Calculated properties

compound, space group, system, measured, method, remark, result
orthorhombic Sr₂Pd₄ZnP₃, C222, -, -, r²SCAN, -, density of electronic states g(E) within roughly 0.4 eV on either side of the Fermi level 0.452 states/eV per atom
Ti2RuSi2, P4/mbm, -, -, r2SCAN+rVV10, -, theoretical E_gap 0.0 eV
orthorhombic Ca₇In₃O₂, Cmmm, -, -, r²SCAN, -, density of electronic states g(E) within roughly 0.4 eV on either side of the Fermi level 0.302 states/eV per atom
hexagonal Zr₄ZnGaC₂, P-6m2, "(11-20)-oriented surface, 6.6 Å film", -, PBEsol, -, electron work function 3.0 eV
orthorhombic TaNbWVS₈, Pmm2, -, -, SOGGA, doubtful, spin polarisation near the Fermi level -5.98 %
triclinic Ba₂LaRuO₆, P-1, "nitrogen-for-oxygen substitution (N_O) (site 3 of 3), 1 in 24", -, r2SCAN+D3(BJ)-ATM, not the ground state, total spin magnetic moment of the cell 9 μ_B; maximum local spin moment 1.801 μ_B
trigonal Pt₂BiTe₃, P-3m1, "tin-for-bismuth substitution (Sn_Bi), 1 in 6", -, HSE06, -, density of electronic states g(E) within roughly 0.4 eV on either side of the Fermi level 0.322 states/eV per atom
monoclinic ZrBr₂I₂, C2/c, -, -, HSE06+D3, -, theoretical E_gap 3.2 eV
cubic YPd₇, Fm-3m, "lanthanum-for-yttrium substitution (La_Y), 1 in 4", -, PBEsol, -, density of electronic states g(E) within roughly 0.4 eV on either side of the Fermi level 1.072 states/eV per atom
hexagonal Sc₂PBi, P6₃/mmc, "(11-20)-oriented surface, 5.7 Å film", -, r²SCAN, -, specific surface energy 1.2 J m-2
Ag2In2SiSe6, Cc, "neutral Se vacancy (site 3 of 6), 44-atom cell", "undoped Ag2In2SiSe6 (Cc): optical gap = 1.72 eV (single crystal, 200 K)", HSE06, -, theoretical maximum gap around the Fermi energy 1.658 eV; theoretical energy of the lowest unoccupied state relative to the highest occupied state 1.658 eV
tetragonal holmium orthovanadate (HoVO₄), I4₁/amd, "(100)-oriented surface, 3.6 Å film", -, PBEsol, "doubtful: the cells may be in different spin or electronic states, so their differences needn't come from the stated change", specific surface energy 0.6 J m-2